Computed values

Ti2CoP (P21/m) by DFT-r2SCAN → plasma frequency ω_p 3.35 eV, rms Fermi velocity ⟨v_F²⟩^(1/2) 2.92 ×10⁵ m/s, product of resistivity and mean free path 13.5 ×10⁻¹⁶ Ω m², minimum plasma frequency 2.68 eV, max. plasma freq. 3.76 eV, resistivity scaling figure of merit ρλ for the best axis 10.5 ×10⁻¹⁶ Ω m²